Computed values

lanthanum rhodium iodide (LaRhI) (P-3m1), temperature: 30
functional: r²SCAN+rVV10
Γ_4ph/Γ_total of heat-carrying phonons at 30 K (r2SCAN, BTE): 0.5 %
MFP below which phonons contribute 50% of κ_lat at 30 K (r²SCAN, BTE): 644.2 nm